* Cu2O3 [Fdd2, #43], lattice parameters set to Ag2O3 values: r2SCAN calculated smallest direct gap 0.162 eV
* Sn2ZrS4Se2 [P3m1, #156], uniaxial strain ∥ [11-20]: -1.5%: rVV10 energy relative to the unstrained cell 1.794 meV/atom, uniaxial stress, positive in tension -1.585 GPa